We ran transition-state theory on optB88-vdW//r2SCAN+rVV10 on the reaction Hf(NMe2)4 → Hf(NMe2)3* + NMe2* (Hf(NMe2)4 = tetrakis(dimethylamido)hafnium) at a full inhibitor layer of thiophene (bound by thiophene → C4H4S*; 2.5 per nm²) on clean Ru(0001) surface (at a gas pressure of 10 Pa, in a 1.57 nm² simulation cell) (remark: not checked against measurements; from a constrained structure, not a true saddle; with estimated vibrations) and found that its log10 of the site-normalised net rate (s⁻¹) at 150 °C, parallel reactions not considered is -24.2, its log10 of the site-normalised net rate (s⁻¹) at 250 °C, parallel reactions not considered is -20.9 and its log10 of the site-normalised net rate (s⁻¹) at 350 °C, parallel reactions not considered is -18.6. We ran transition-state theory on ωB97M-V//r2SCAN+rVV10 on the reaction OH* + ethanedithiol → C2H5S2* + H2O (ethanedithiol = 1,2-ethanedithiol) on amorphous HfO2 surface with an OH density of 6.7 nm⁻² (at a gas pressure of 10 Pa, in a 1.19 nm² simulation cell) (remark: r2SCAN+rVV10 missed its lab check on sticking probabilities; a lower path may exist; one patch of a glass that a learned potential made; the product isn't quite the equation's) and found that its log10 of the site-normalised net rate (s⁻¹) at 150 °C, parallel reactions not considered is 3.7, its log10 of the site-normalised net rate (s⁻¹) at 250 °C, parallel reactions not considered is 3.3, its log10 of the site-normalised net rate (s⁻¹) at 350 °C, parallel reactions not considered is 2.7 and its log10 of the site-normalised net rate (s⁻¹) at 450 °C, parallel reactions not considered is 2.3.